Calculated properties

- As2BIn4PSb2 [Cm], biaxially strained by -1.6% in the (001) plane: MACE-MPA-0 (machine-learned potential) (remark: without LO-TO splitting) highest phonon wavenumber at q = 0 (without LO–TO splitting) 451 cm-1
- chalcopyrite magnesium silicon arsenide, biaxially strained by +1.5% in the (001) plane: PBEsol (remark: without LO-TO splitting) highest phonon wavenumber at q = 0 (without LO–TO splitting) 388 cm-1
- Pb5SSeTe3 [Cm]: SevenNet-0 (machine-learned potential) (remark: without LO-TO splitting) highest phonon wavenumber at q = 0 (without LO–TO splitting) 153 cm-1
- HRhSe2 [Pmn21]: r2SCAN+D3(BJ) (remark: without LO-TO splitting) highest phonon wavenumber at q = 0 (without LO–TO splitting) 2321 cm-1